DFT results

Formula & Symmetry & System & Method & Calculated band gap [eV] \\
\hline
AcLaLi₄K₂As₄ & C2/m, monoclinic & - & r²SCAN & 1.32 \\
Zn₂MgSSe₂ & I4̄m2, tetragonal & - & mBEEF & 2.73 \\
Pd-In-Hf-Ga compound Pd₆In₃Hf₂Ga & Cmmm, orthorhombic & - & LDA & 0.00 \\
CsK₂Br₃ (cesium potassium bromide) & Immm, orthorhombic & at 6 GPa & revM06 & 7.28 \\
Tl2CdZnF6 & Fm-3m & - & evGW0@r²SCAN & 6.90 \\
Sr-Ca-Ga compound SrCaGa & P4/nmm, tetragonal & - & r²SCAN+D3(BJ) & 0.00 \\
BAl6Sb6As & R3m & - & r²SCAN & 0.00 \\
RbLi₂YCl₆ (rubidium lithium yttrium chloride) & R3̄, rhombohedral & [0001], [11̄00] shear strain component = +3.6% & HSE06 & 6.74 \\
CsLiMgS₂ (cesium lithium magnesium sulfide) & I4̄m2, tetragonal & - & r²SCAN & 3.81 \\
Fe-Ni-Pd compound FeNiPd₇ & Fmm2, orthorhombic & - & PBEsol+DMFT & 0.00 \\
MgTlBiCl₆ (magnesium thallium bismuth chloride) & P312, trigonal & - & RS-DDH & 5.52 \\
Sc-Pt-Cu compound ScPtCu & I4mm, tetragonal & - & HSE06 & 0.00 \\
CuPt-type AgPd & - & - & PBEsol & 0.00 \\
HfZrRh₂Sb₂ (hafnium zirconium rhodium antimonide) & R3m, rhombohedral & - & rMGGAC & 1.17 \\
Na2AgPO4 & I-42m & - & vdW-DF3-opt1 & 1.62 \\
KGeAs & P6₃mc, hexagonal & - & HSEsol & 0.79 \\